Simulation summary

Task: estimate the r2SCAN ΔSCF on r2SCAN+rVV10 geometries result for a surface Ru atom (bonded to H and 9 Ru; level with the adsorbate-free surface's top heavy atom; one of 7 alike) beside the adsorbed product of the step SiH2* → SiH* + H* (earlier: SiH4 dissociates at its bond to H, then the fragment gives H to the face) on bare Ru(0001) (coverage 0.99 per nm²) (remark: its lab check passed, but had no case like this; one H had left the Si atom beforehand, which the equation doesn't show; the product may have lower forms).
Answer: Fermi-referenced Ru 3d5/2 XPS binding energy calibrated to a single measured peak 279.69 eV, Ru 3d5/2 core-level shift with respect to the substrate line -0.30 eV, Ru 3d5/2 initial-state shift vs. the substrate line -0.24 eV and final-state term of ΔEB(Ru 3d5/2) relative to the substrate peak -0.06 eV